DFT results

Na on Mg's site next to a vacancy of Mg in MgO (Fm-3m) (charge -1, spin 1, about C2v symmetry, nucleus: Mg with 6 O at 2.02 to 2.16 Å, 2.02 Å from the atom with the most spin, mean of 2 alike) was studied in r2SCAN on HSE06 geometries, where its e²qQ/h for ²⁵Mg equals 3.58 MHz and its integrated spin magnetization in the atom's Voronoi volume equals -0.005 electrons.
Within rev-vdW-DF2//r2SCAN+rVV10, the etch reaction BaF2(s) + PMe3(g) → BaF2(PMe3)(g) of BaF2(s) (Fm-3m) (remark: only r2SCAN+rVV10 has a lab check's verdict) is found to have an overall reaction energy, normalized per atom removed of 3.11 eV.
The band of the antisymmetric C-H stretch of CH3 bonded to N (the higher in wavenumber of 2 such; 2 modes per cell) at the reacting site before the step N-Hf(NH2)(NMe2)2* + NH3 → N-Hf(NH2)2(NMe2)* + HNMe2 (earlier: Hf(NMe2)4 binds at N-H and loses NMe2 as HNMe2, then NH3 replaces the grafted group's NMe2 with NH2, releasing HNMe2) on β-phase Si3N4 (0001) surface with areal densities of 6.0 NH2/nm² and 6.0 NH/nm² (cell area 1.5 nm²) was studied in rev-vdW-DF2, where its avg. bond length (stretching bonds) equals 1.103 angstrom.
W(OH)2F4 + H2O → W(OH)3F3 + HF (gas-phase protonolysis) was studied in ωB97X-D3(BJ), where its W–F bond distance (reacting bond, first reactant) equals 1.86 angstrom, its Mayer bond order (MBO) of the reactive W–F bond in the first reactant equals 1.01, its Hirshfeld charge q_W in reactant 1 equals 0.93 e, its H–O interatomic distance for the bond undergoing reaction in the second reactant equals 0.96 angstrom and its H–O Mayer bond order in the second reactant (reacting bond) equals 1.00.
Within PBEsol on HSE06 geometries, interstitial H next to interstitial H in ZrSiO4 (I41/amd) (charge -1, spin 1/2, about C1 symmetry, nucleus: Zr with 8 O at 2.15 to 2.30 Å and 2 H at 2.29 to 2.46 Å, 3.63 Å from the atom with the most spin) (remark: not checked against measurements; this charge is never the stable one) is found to have an e²qQ/h (⁹¹Zr) of 25.6 MHz.
Within r2SCAN, an O atom (bonded to 2 Ga and 1 Zn; 3.21 Å from the defect) at interstitial H (charge -1; as H on metal; nearest metals Zn at 1.6 Å, Zn at 1.8 Å, Ga at 2.9 Å, Zn at 3.2 Å and Zn at 3.3 Å) in a-GaZnO (Ga:Zn = 1:1) (remark: such values missed their lab check; a learned potential made the glass; usually not the lowest form at this charge) is found to have a ¹⁷O QCC (C_Q) of 5.41 MHz and a η (EFG) of 0.23.
Within r2SCAN, an In atom (bonded to 5 O and 1 H; to 7 O without the defect; 2.28 Å from the defect) at an O vacancy holding one H (charge +1; as H on metal; the missing O was bonded to 4 In; nearest metals In at 1.9 Å, In at 2.3 Å, In at 2.6 Å, In at 2.8 Å and In at 3.3 Å) in a-InGaO (In:Ga = 3:1) (remark: such values missed their lab check, which had only other elements; a learned potential made the glass) is found to have a ¹¹⁵In NQCC (C_Q) of -127 MHz and a η (EFG) of 0.87.
Within r2SCAN+rVV10 with HSE06 band edges, an interstitial Co atom (Co_i) in As2Se3 (#12) (chemical potentials referenced to the elemental phases) (remark: a lower state may be missing; not checked against measurements) is found to have a defect formation energy E^f for a mid-gap Fermi level of 0.48 eV and a ground-state defect charge for E_F − E_V = E_g/2 of 1 e.
Within rev-vdW-DF2, F* on Si-terminated IrSi(011) (b < a < c) pre-covered with 5.1 Cl nm⁻² (surface cell area 1.57 nm²) is found to have a closest F(ads)–Si(surf) contact of 1.61 angstrom.
Within HSE06 ΔSCF on r2SCAN+rVV10 geometries, a surface Al atom (bonded to 4 O, and to O of the adsorbate; 1.6 Å below the adsorbate-free surface's top heavy atom) beside intact adsorbed MeOH on hydroxylated α-Al2O3(0001), with 5.1 terminal OH and 5.1 bridging OH per nm² (coverage 0.73 per nm²) (remark: a bond of the surface opens) is found to have an Al 2p3/2 CLS relative to the substrate component of 0.77 eV.
an extra B atom in amorphous TiSi (relaxed from the largest voids, mean over sites) was studied in r2SCAN (remark: this method missed its lab check; a learned potential made the glass; the glass settled further at some sites; single hops understate the barrier to diffusion), where its lowest single-hop migration barrier equals 0.81 eV and its saddle-point solution energy of the lowest-barrier hop vs. bulk B equals 0.84 eV.
a single Hf adatom at a B step (with a triangular microfacet) of Pt(111) was studied in PBEsol (remark: the same calculation in r2SCAN+rVV10 missed its lab check on metal adatoms; one such structure, met by chance), where its adsorption energy from the isolated gas-phase atom, surface-incorporated or rearranged configuration equals -10.075 eV.
Within LAK on r2SCAN geometries, an O atom (bonded to 1 In and 2 Ga; 3.96 Å from the defect) at an O vacancy holding two H (charge 0; as two H on metals; the missing O was bonded to 2 In and 1 Ga; nearest metals Ga at 1.7 Å, In at 2.2 Å, In at 2.2 Å, In at 3.6 Å and Ga at 3.7 Å) in a-InGaO (In:Ga = 1:1) (remark: such values missed their lab check; a learned potential made the glass) is found to have a ¹⁷O QCC (C_Q) of 4.62 MHz.
Within rev-vdW-DF2, AlI3(ad) → AlI2(ad) + I(ad) on Al/Rh-terminated RhAl(110) precovered with 5.9 × 10¹⁴ Cl atoms/cm² (surface cell area 1.01 nm²) (remark: the saddle has no imaginary mode on a rigid slab) is found to have a d(Al–I) at the transition state for the bond being cleaved of 3.55 angstrom, a net adsorbate charge at the transition state from Bader analysis of 0.59 e and an E_ZPE(TS) − E_ZPE(IS) of -0.01 eV.
the gas-phase reaction MoF6 + Si(NH2)4 → Mo(NHSi(NH2)3)F5 + HF (second reactant: a molecular model of an amino group; surface modeled: silicon nitride) was studied in ωB97X-D3(BJ) (remark: the new group bends back onto the metal, which a surface may not allow), where its entropy change of the reaction at 298 K and 1 bar equals -31.2 J/(mol K) and its ΔZPE of reaction equals 0.7 kJ/mol.
Within HSE06 on r2SCAN geometries, an O atom (bonded to 3 Ga at 1.84 to 2.15 Å) in amorphous In-Ga oxide (In:Ga = 1:5) (defect-free, quenched sample 8) (remark: such values missed their lab check; a learned potential made the glass) is found to have a ¹⁷O QCC (C_Q) of 5.22 MHz.